Computed values

* tetragonal Ru2CuAl (space group #123): DFT (PBEsol) (remark: doubtful) mean carrier speed at the Fermi energy 3.878 10⁵ m/s
* orthorhombic HfRhP (space group #62), biaxially strained by +3% in the (001) plane: DFT (PBEsol) strain energy 30.78 meV per atom, mean biaxial stress (tension positive) 10.66 GPa
* tetragonal La2P4O8BrCl (space group #139): MACE-MPA-0 (machine-learned potential) ΔHf -1.50 eV atom⁻¹
* cubic Zr6GeSb (space group #200): MACE-MPA-0 (machine-learned potential) ΔHf -0.43 eV atom⁻¹
* monoclinic arsenic monoselenide (space group #14), +2% [010] uniaxial strain: SCAN calculated smallest direct gap 1.703 eV
* NaGeBiTe3 (space group P3m1), +2% uniaxial strain along [0001], other dimensions held: r2SCAN meta-GGA directionally averaged hole effective mass (harmonic mean) 0.461 m_e, strain energy 1.705 meV per atom, uniaxial stress (tension positive) 0.922 GPa
* orthorhombic Fe4O5 (space group #63): OFR2 (remark: not the ground state) electronic DOS in a window of about ±0.4 eV centered on the Fermi energy 0.597 states/eV per atom, electron spin polarization in an energy window around EF -54.06 %, highest spin magnetic moment among all atomic sites 3.895 μB
* tetragonal VNbTaO6 (space group #102), ferromagnetically ordered: rSCAN magnetic moment 0.33 μB/atom
* MgGaB4 (space group Immm): r2SCAN meta-GGA electronic DOS in a window of about ±0.2 eV centered on the Fermi energy 0.163 states/eV per atom
* orthorhombic silver tetrathioarsenate (space group #31), strained +6.75% in shear between [100] and [010]: HSE06 hybrid DFT electron effective mass 0.21 m_e
* monoclinic SrGe2I6 (space group #12), biaxially strained by +1% in the (001) plane: r2SCAN+rVV10 strain energy 0.523 meV per atom, mean biaxial stress (tension positive) 0.249 GPa
* tetragonal Mn3Pd5 (space group #123), ferromagnetic (110) sheets with alternating magnetization: DFT (PBEsol) electronic DOS in a window of about ±0.4 eV centered on the Fermi energy 0.494 states/eV per atom, highest spin magnetic moment among all atomic sites 3.645 μB, energy relative to the FM-initialized state -292.4 meV per Mn atom; vs observed: Mn3Pd5 (orthorhombic, Cmmm): ordered moment 4.2 μB (powder, for Mn, one of two inequivalent Mn sites, neutron diffraction)